DFT results

Task: estimate the r2SCAN+D3(BJ) result for cadmium substituting for silver in AgP3O8 (C2/m) (sublattice concentration 1/4) (remark: doubtful: it relaxed to a cell whose proportions differ from the given one's by over 8%).
Answer: substitutional energy 0.31 eV

Task: estimate the HSE06 result for the (110) facet of alpha-MnO2 (t_film = 6.9 Å) (remark: not the ground state).
Answer: largest local magnetic moment (spin contribution) 2.747 Bohr magnetons

Task: estimate the TM result for a neutral rhodium-on-zinc antisite defect in MgHf2Rh4Zn (R-3m) (32-atom supercell) (remark: doubtful).
Answer: density of electronic states g(E) within roughly 0.4 eV on either side of the Fermi level 0.374 states/eV per atom

Q: What does r2SCAN+SOC give for the (100) facet of Ta3V2C5 (C2/m) (t_film = 4.4 Å)?
A: The work function φ is 4.36 eV.

Q: What does r2SCAN+D3(BJ) give for neutral hydrogen in an interstitial position in Zr2TiVS8 (P-3m1) (36-atom supercell) (remark: doubtful: the moment doesn't fit the electron count, so bands are partly filled on this k-mesh)?
A: The total spin magnetic moment of the cell is 3.209 Bohr magnetons and the largest local magnetic moment (spin contribution) is 1.365 Bohr magnetons.

Task: estimate the MACE-MPA-0 (machine-learned potential) result for Sc3Zn7Ga2 (C2/m).
Answer: K_0 79 GPa

Task: estimate the revTPSS result for neutral oxygen in an interstitial position in MgIn2Se4 (P-42m) (supercell size: 28 atoms, reference: pure elements) (remark: doubtful: it includes the strain energy of another functional's geometry).
Answer: formation enthalpy -0.59 eV

Task: estimate the HSE06 result for a neutral yttrium-on-gallium antisite defect in YCu2Ga2 (I4/mmm) (supercell size: 25 atoms, reference: pure elements) (remark: doubtful: it includes the strain energy of another functional's geometry).
Answer: formation enthalpy 2.20 eV

Q: What does PBEsol give for the (11-20) facet of YAgOSe (R-3m) (t_film = 7.9 Å)?
A: The electron affinity (EA) is 3.89 eV.

Q: What does optB86b-vdW give for CoPd2Al3 (P4/mmm)?
A: The density of electronic states g(E) within roughly 0.4 eV on either side of the Fermi level is 0.424 states/eV per atom, the spin polarization around the Fermi energy is 4.67 % and the largest local magnetic moment (spin contribution) is 0.471 Bohr magnetons.

Q: What does r2SCAN+D3(BJ)-ATM give for the (11-20) surface of V2CGe (P63/mmc) (5.9 Å film)?
A: The calculated bandgap energy is 0.00 eV.
Experiment gives bulk V2CGe (MAX phase, P63/mmc) a band gap of 0 eV (a metal, no gap).

Q: What does HSE06 give for CaGe3S4 (Pm)?
A: The calculated maximum bandgap in the neighbourhood of the Fermi energy is 1.085 eV and the calculated highest occupied to lowest unoccupied eigenvalue gap is 1.085 eV.